- RaAg2GeS4 (I-42m, No. 121): HSE06 net magnetic moment 0.00 μB per atom
- Sr2LaV2O7 (I4/mmm, No. 139): r2SCAN net magnetic moment 0.00 μB per atom
- Pd4Sb(010) slab (P-1, No. 2): the study of adsorption in HSE06+D4 (starting from r2SCAN's structures) adsorption energy of H by HSE06+D4 -0.74 eV, adsorption energy of S by HSE06+D4 -1.36 eV, adsorption energy of H less that of S by HSE06+D4 0.62 eV
- CaSn(BO3)2 (R-3), (10-14) surface: r2SCAN+rVV10 ionization potential 6.67 eV